Computed values

a-Al2O3 with a surface OH coverage of 7.2 per nm², reaction AlMe3 → AlMe2* + Me* (AlMe3 = trimethylaluminium) at a full inhibitor layer of bis(dimethylamino)dimethylsilane (bound by SiMe2(NMe2)2 + H* → SiC4H12N* + C2H7N; 1.8 per nm²), less one molecule per cell,, 1.11 nm² cell, gas at 10 Pa | transition-state theory on ωB97M-V//r²SCAN+rVV10 (remark: not checked against measurements; one patch of a glass that a learned potential made; the product can fall back, so it assumes a further step that takes 1 s; the slab has a lower form; with estimated vibrations) | log10(r_net / s⁻¹) per site at 150 °C, competing reactions neglected 2.7 | log10(r_net / s⁻¹) per site at 250 °C, competing reactions neglected 2.1 | log10(r_net / s⁻¹) per site at 350 °C, competing reactions neglected 0.6
α-quartz SiO2 in P3221, Re on Si's site, net spin 2 μB at charge +1 and 1 μB at charge 0 | HSE06 (remark: such values missed their lab check) | FWHM at 0 K of the luminescence from electron capture by a centre of charge +1 0.58 eV | 0 K emission peak width (FWHM) for capture of a VBM hole by the 0 charge state 0.59 eV